| crystal | symmetry | system | theory | d_min(Mn–P), q = +2 [Å] | d_min(Mn–P), q = +1 [Å] | d_min(Mn–P), q = 0 [Å] |
|---|---|---|---|---|---|---|
| ordered In₀.₂₅Al₀.₇₅P | P4̄3m | point defect Mnᵢ, ordered alloy | r²SCAN | 2.37 | 2.43 | 2.36 |